Calculated properties

[LDA (VWN)] LaAu4Sb (space group F-43m) (remark: doubtful: the average over energy may be far from the value at the Fermi level itself, and can even change the other way): N(E) within ~0.2 eV of EF = 0.284 states/eV per atom
[DFT-PBEsol] Mg3GeN3 (space group R-3): calculated direct band gap = 2.241 eV
[DFT (r2SCAN)] CsYSeTe (space group R3m): calculated direct band gap = 2.460 eV
[AM05] Y2B2O4SeS (space group Cm): average electron effective mass = 1.47 m_0
[DFT (r2SCAN)] Ag2GaBTeSe3 (space group P1): mean atomic volume = 23.2 Å3/atom
[DFT-PBEsol] CdZn6Te7 (space group R3m): average electron effective mass = 0.08 m_0
[DFT-PBEsol] K2CdSiO4 (space group I-4) (remark: doubtful): mh* (harmonic average over directions) = 4.678 m_0
[DFT (r2SCAN)] PdAu2Sn4 (space group R-3m), under uniaxial strain of +2% in the [0001] direction: mean atomic volume = 23.1 Å3/atom